{"formula": "Cu2InAlO4", "sg": "Pmma", "case": "Ag substituting for Cu (site 1 of 2), 1 in 8", "xc": "mBEEF", "remark": "doubtful: it includes the strain energy of another functional's geometry", "substitution energy E_sub [eV]": 0.45}